Calculated properties

- low-cristobalite SiO2(101) (single-silanol coverage: 4.9 nm⁻²), loss peak (mostly the antisymmetric C-H stretch of CH3 bonded to N; the lower in wavenumber of 2 such) in the infrared difference spectrum (after less before, reacting groups only, field normal to the surface, 20 cm-1 line width) of the step O-Hf(C5H5)(NMe2)(OH)* + H2O → O-Hf(C5H5)(OH)2* + HNMe2 (earlier: HfCp(NMe2)3 binds at O-H and loses NMe2 as HNMe2, then H2O replaces the grafted group's NMe2 with OH, releasing HNMe2), 1.6 nm² per periodic cell: r²SCAN+rVV10 (remark: such values missed their lab check in r2SCAN+rVV10; the product may have lower forms) harmonic frequency 2991 cm-1
- a rearranged form of amorphous InGaZnO4 with OH, after adsorbing 6.9 HCl per nm², 1.16 nm² cell: r²SCAN+rVV10 (remark: a rebuilt layer, which a real surface needn't reach; one patch of a glass that a learned potential made) back-bond scission count per cell 11
- tetragonal Ta4N5 (I4/m, No. 87), Pt substituting for N (PtN), energetically preferred site among the inequivalent ones: PBEsol on r²SCAN geometries (remark: not checked against measurements) E_sol(Pt) vs. bulk Pt and N2 3.90 eV
- VN(001)/P4mm-PbTiO3(001)/VN(001) capacitor under short-circuit boundary conditions, 16 cation planes thick, ending in TiO2 below and PbO above, rock-salt VN strained to fit the film, abrupt single-domain model, polarized away from the top interface: RPBE on r²SCAN+rVV10 geometries (remark: not checked against measurements; the electrode is strained by up to 5.3%; sensitive to the k-mesh; carriers spilled into the film in r2SCAN+rVV10, so barriers and fields reflect a pinned band edge, not the interface) Ez in the film (+z along the out-of-plane polarization) -0.3 MV/cm
- TaN(001)/monoclinic HfO2(001)/TaN(001), N atom (bonded to 5 Ta at 2.02 to 2.46 Å; 3.5 Å from the defect's centre; in the electrode's outer plane) at Al on Hf's site (3.2 Å into the monoclinic HfO2(001) from the electrode's outer plane) in a stack: r²SCAN ΔSCF (remark: atoms' shifts narrowly missed their lab check; one small model of the interface; the stack has a lower, rebuilt form; includes a wider rearrangement of the stack; atoms move off their sites) ΔBE (N 1s, same atom, with defect minus without) -0.49 eV
- a Si dangling bond (backed by three C) near the interface of SiO2 on the polar faces of 4H-SiC (model 3), 0.6 Å into the 4H-SiC from interface 1, the Si face, (0001), of 4H-SiC against SiO2, total charge 0, reaction: Si• + H2O → Si-OH + H: HSE06 (remark: one path at one site in one model; the released atom ends up bonded, not free; not checked against measurements) reaction energy ΔEr (EFS − EIS) -2.29 eV
- ZnO (wurtzite), Sc content 8.33% of cation sites, compensating cation vacancies 4.17% of cation sites, zero stress, one Zn42Sc4O48 special quasirandom structure (SQS): LDA (remark: not checked against measurements) ε⊥(0) relative to c at fixed strain 8.90, ε33^S (static) 13.40
- F/ZrN(100) with 4.8 F atoms nm⁻² adsorbed on the originally clean surface, reaction F(g) → F(surface), 0.84 nm² slab cell: RPBE//r²SCAN+rVV10 (remark: not checked against measurements) mean energy of reaction for building up this coverage from zero -5.60 eV
- amorphous gallium zinc oxide with an atomic Ga:Zn ratio of 1:5, nearest metal to an H on metal at interstitial H (charge -1): HSE06 on r²SCAN geometries (remark: such values missed their lab check; a learned potential made the glass; some sites include a lasting rearrangement of the glass; most sites probably have a lower form) average absolute value of e²qQ/h (C_Q) for ⁶⁷Zn at 26 such sites occupied by zinc 20.6 MHz, ⁶⁷Zn NMR quadrupolar coupling magnitude abs(C_Q), lowest of 26 Zn sites 4.1 MHz, ⁶⁷Zn C_Q magnitude (max of 26 Zn sites) 41.7 MHz, ⁶⁷Zn C_Q magnitude std. dev. (1σ, 26 Zn sites) 9.2 MHz, ⟨abs(C_Q)⟩ of ⁶⁷Zn over 23 sites bonded to 3 O and 1 H 21.3 MHz, ⟨abs(C_Q)⟩ of ⁶⁷Zn over 3 sites bonded to 4 O and 1 H 15.0 MHz
- elementary step Ti(CH3)Cl3* → TiCl3* + CH3* on the Si-terminated C54-TiSi2(111) slab bearing 17.6 H per nm², slab cell with a surface area of 1.36 nm²: harmonic transition-state theory on optB88-vdW//rev-vdW-DF2 (remark: the same calculation in rev-vdW-DF2 missed its lab check on clean surfaces' barriers; the layer has a lower arrangement that the search missed; the barrier may be far too high, as the path may not begin at the reactant's lowest pose; the surface itself rearranges; the layer rearranges into a higher form than its reference, and a lower one may exist; the search may have missed a lower arrangement of the layer; may include a further rebuilding of the surface; only an estimate, as no saddle converged; may be too fast, as any rise to the separated fragments isn't counted) log10 of the reactive sticking coefficient at 300 °C, neglecting site blocking by the layer -8.3
- cubic scandium(III) oxide, H interstitial (H_i), total spin moment of 0 μB in the +1 charge state and 1 μB in the 0 charge state: HISS (remark: one charge is never the lowest (negative U)) mass-weighted atomic displacement between the relaxed +1 and 0 charge states 2.84 amu^½ Å, maximum ionic displacement between the +1 and 0 charge states 1.83 Å
- clean Ge(111)-2×2 with adatoms, reaction Ga(C2H5)3(g) → Ga(C2H5)2* + C2H5* (dissociative adsorption; Ga(C2H5)2 goes to the Ge rest atom and C2H5 to the Ge adatom) at an adatom and the nearest rest atom (bare Ge and bare Ge), 1.66 nm² cell: transition-state theory on rev-vdW-DF2//r²SCAN+rVV10 (remark: r2SCAN+rVV10 missed its lab check on barriers) log10 of the rate constant in s⁻¹ from the adsorbed state at 300 °C 8.6, log10 of the rate constant in s⁻¹ from the adsorbed state at 400 °C 9.2, log10 of the rate constant in s⁻¹ from the adsorbed state at 500 °C 9.7
- Ni(CH2CHCH2)* → Ni(CH2CHCH)* + H* on Al/Ni-terminated NiAl(110) with 6.4 preadsorbed Al(CH3) per nm², slab cell with a surface area of 0.94 nm²: optB88-vdW//rev-vdW-DF2 (remark: the same calculation in rev-vdW-DF2 missed its lab check on clean surfaces' barriers; the layer rearranges into a higher form than its reference, and a lower one may exist; it binds differently on the clean surface) ΔEa,app (covered − clean), with gas-phase reference states 0.17 eV
- clean TiN(100), N atom (in C2H6N; bonded to 2 C, and to Ti of the surface) of the adsorbed product of the step Hf(NMe2)3* → Hf(NMe2)2* + NMe2* (earlier: Hf(NMe2)4 dissociates at its bond to NMe2), adsorbed at a surface density of 0.86 × 10¹⁴ per cm²: r²SCAN on r²SCAN+rVV10 geometries (remark: the program warned about the relaxation's electronic state; the product may have lower forms) ground-state QTAIM charge of N -1.23 e, QTAIM charge of N in the presence of the core hole, including the hole's charge -1.19 e, gain in QTAIM electron population of the adsorbate due to the core hole (exaggerates the charge transfer) 0.62
- orthorhombic yttrium trifluoride (Pnma, No. 62), C interstitial (C_i): HSE06 (remark: a lower state may be missing; the host's gap may be too narrow; the guest may have taken a host atom's site; this method missed its lab check) (-3/-4) thermodynamic transition level above the valence band edge 7.77 eV, (-3/-4) thermodynamic transition level below the conduction band edge 2.46 eV
- amorphous indium gallium oxide with an atomic In:Ga ratio of 1:2, Ga atom (with a share of the trapped electrons; neighbours O at 1.89, 1.92 and 2.04 Å; nearest metal Ga at 2.41 Å; 1.59 Å from the defect) at an O vacancy (charge 0; the missing O was bonded to 3 Ga; nearest metals Ga at 1.6 Å, Ga at 2.0 Å, Ga at 2.1 Å, In at 3.3 Å and Ga at 3.4 Å): r²SCAN (remark: not checked against measurements; a learned potential made the glass; includes a lasting rearrangement of the glass; with the core hole its sign may differ) Ga 1s binding energy shift without final-state effects, relative to the Ga average in the defect-free film 0.12 eV, Ga 1s binding energy shift without final-state effects, relative to the same atom in the absence of the defect 0.38 eV
- bilayer of GaSe-type Ga2SSe (Se-Ga-Ga-S from the bottom) on SnS2 in AbC AccA stacking, registry given bottom first, anions in caps, strained to a shared lattice constant a: rev-vdW-DF2 (remark: not checked against measurements) energy of the valence band top measured from the vacuum level above -6.245 eV, energy of the conduction band bottom with the top-side vacuum level set to zero -5.582 eV
- m-HfO2(010) with TiN(001) top and bottom electrodes and 7.5 additional O atoms per nm², Ti atom (bonded to 4 O at 1.75 to 2.37 Å and 3 N at 2.13 to 2.39 Å; bonded to the added N; 0.9 Å outside the electrode's outer plane) at interstitial N (in the electrode's outer plane) in a stack: LAK ΔSCF on r²SCAN geometries (remark: atoms' shifts narrowly missed their lab check; one small model of the interface; includes a wider rearrangement of the stack) Ti 2p3/2 BE (vs. EF, calibrated to one measured line) 456.55 eV, Ti 2p binding energy shift with respect to the average peak position within the electrode without the defect 1.52 eV
- otherwise H-covered Si(001)-2×1, reaction C3H7* → H* + C3H6(g) (β-hydride elimination; the group's β H atom goes to the Si atom that bore the alkyl) at the two atoms of one dimer (Si-C3H7 and Si-H), 2.36 nm² cell: HSE06-D3(BJ)//r²SCAN+rVV10 with a ωB97M-V cluster correction (remark: not checked against measurements) reaction barrier 3.42 eV, reverse activation energy relative to the adsorbed products 2.06 eV
- bromine-covered silicon (001) 2×1 surface, neutral S atom on Si's site, in-plane supercell area 2.36 nm²: rev-vdW-DF2//r²SCAN+rVV10 (remark: r2SCAN+rVV10 missed its lab check; includes a rearrangement of the surface; other bonds change too) E_seg, 9th → 1st (outermost) layer (negative if favorable) 0.02 eV
- Co/Si-terminated CoSi2(110) with Cl in a subsurface interstitial position, 1.2 Cl atoms/nm², lowest-energy site within 2.15 Å below the surface: rev-vdW-DF2 (remark: this method missed its lab check on pure metals; metastable, as a structure with a displaced host atom lies over 1 eV lower) chlorine incorporation energy for μ_Cl = E(HCl) − ½ E(H2) (gas-phase references, negative if exothermic) 5.16 eV, energy referenced to chlorine adsorbed on the surface 6.25 eV
- BN (F-43m), C on B's site next to O on N's site, charge +1, spin 1/2, about C3v symmetry, nucleus: N with 1 C at 1.44 Å and 3 B at 1.58 to 1.60 Å, 1.44 Å from the atom with the most spin, mean of 3 alike: HSE06 spin-up minus spin-down p occupation in the atom's PAW sphere -0.001 electrons
- a single Mn adatom on Rh(111) under 1.5% of biaxial tension: r²SCAN+rVV10 (remark: not checked against measurements; the slab's magnetism may be an artefact) lowest hopping diffusion barrier 0.121 eV
- cubic diamond (carbon), Al-vacancy complex (AlC–VC), charge 0, spin 1/2, about Cs symmetry, nucleus: C with 4 C at 1.53 to 1.54 Å, 5.17 Å from the atom with the most spin, mean of 2 alike: DD-PBE0 on HSE06 geometries isotropic HFCC for ¹³C 7.90 MHz, dipolar ¹³C hyperfine coupling constant T (A∥ = a_iso + 2T) 2.06 MHz, spin-up minus spin-down electron count in the atom's Voronoi cell 0.014 electrons
- layered hexagonal (held flat) AlN with Mg on 25% of the cation sites and Hf on 25% of the cation sites, with the dopants confined to every second basal plane, Al24Mg12Hf12N48 cell at its equilibrium lattice parameters: r²SCAN+rVV10 (remark: not checked against measurements) E − Ewz 48.4 meV per formula unit
- amorphous indium gallium oxide with an atomic In:Ga ratio of 3:1, In atom (bonded to 6 O; 3.07 Å from the defect) at an O vacancy holding two H (charge +2; as one H on metal and a hydroxyl; the missing O was bonded to 3 In and 1 Ga; nearest metals In at 2.1 Å, Ga at 2.2 Å, In at 2.2 Å, In at 2.5 Å and In at 3.4 Å): r²SCAN (remark: such values missed their lab check, which had only other elements; a learned potential made the glass) ¹¹⁵In quadrupolar coupling constant C_Q -191 MHz, asymmetry parameter η of the electric field gradient tensor 0.86
- amorphous gallium zinc oxide with an atomic Ga:Zn ratio of 5:1, Ga atom (bonded to 4 O; 3.76 Å from the defect) at interstitial H (charge +1; as a hydroxyl; nearest metals Ga at 2.4 Å, Ga at 2.5 Å, Ga at 2.5 Å, Zn at 3.0 Å and Ga at 3.1 Å): LAK on r²SCAN geometries (remark: such values missed their lab check; a learned potential made the glass; the sign means little, as η is near 1) NQCC C_Q for Ga-71 -30.1 MHz
- gas-phase ion-pair formation e⁻ + La(vinyl)3 → La(vinyl)2⁺ + C2H3⁻ + e⁻: r²SCAN-D4//ωB97X-D3(BJ) (remark: not checked against measurements) reaction threshold energy from thermochemistry at 0 K 7.43 eV
- tellurobismuthite (bismuth(III) telluride), Co interstitial (Co_i), Δμi = 0 for all elements, relative to the elemental phases: HSE06 (remark: a lower state may be missing; a hybrid suits this metal reservoir poorly; not checked against measurements) defect formation energy E^f for a mid-gap Fermi level 0.11 eV, ground-state defect charge for EF − EV = Eg/2 2 e, defect formation energy of the +2 charge state for EF at the valence band edge -0.75 eV, defect formation energy of the +1 charge state for EF at the valence band edge -0.31 eV
- wurtzite AlN (P63mc), Ti on Al's site next to Zn on Al's site, charge +1, spin 1/2, about Cs symmetry, nucleus: N with 4 Al at 1.89 to 1.90 Å, 2.93 Å from the atom with the most spin, mean of 2 alike: PBEsol on HSE06 geometries isotropic ¹⁴N hfcc 1.54 MHz, ¹⁴N anisotropic hyperfine constant b (A∥ = a + 2b) 2.52 MHz, CQ(¹⁴N) 0.32 MHz, spin-up minus spin-down electron count in the atom's Voronoi cell 0.048 electrons
- clean silicon (001)-2×1 with an phosphorus top layer, neutral Sb atom on Si's site, A_cell = 2.36 nm²: rev-vdW-DF2//r²SCAN+rVV10 (remark: r2SCAN+rVV10 missed its lab check; a carrier lies partly on the slab's underside; a state is metallic, and so sensitive to the k-mesh) second-layer segregation energy relative to the ninth layer, negative if favourable -0.53 eV, layer-9-to-layer-3 segregation energy at a between-row site, negative for favourable segregation -0.25 eV, segregation energy L9 → L4 (between dimer rows), negative if segregation is favoured -0.15 eV, fourth-layer under-dimer-row segregation energy relative to the ninth layer, negative if favourable 0.16 eV, energy to move the atom from the ninth to the sixth atomic layer, negative if favourable 0.01 eV
- the reactant complex of the gas-phase abstraction Ti(CH3)Cl3 + SiCl3 → Ti(CH3)Cl2 + SiCl4, doublet: ωB97X-D3(BJ) entropy with respect to the infinitely separated reactants (298 K, 1 bar) -166.6 J/(mol K), additional inter-reactant Ti–Si bond distance 3.17 Å, Mayer bond order of the additional Ti–Si bond between the two reactants 0.18, Hirshfeld group charge Q of the atoms originating from the first reactant -0.03 e, spin density summed over the first reactant's atoms 0.23